Computed values

clean Pt(111) surface, surface Pt atom (bonded to H and 9 Pt; level with the adsorbate-free surface's top heavy atom; one of 3 alike) beside the adsorbed product of the step SiH4 → SiH3* + H*, adsorbed at a surface density of 0.94 × 10¹⁴ per cm² / r2SCAN+rVV10 (remark: the program warned about the relaxation's electronic state; the product may have lower forms) / d_Pt-H 1.87 Å / smallest bond length d(Pt–Pt) 2.74 Å / upper end of the Pt–Pt bond-length range 2.85 Å